compound & symmetry & theory & average Br-site bond length (12 nearest neighbors) [Å] \\
\hline
Ta2Br (tantalum bromide) & C2/m, #12 & r2SCAN & 3.075 \\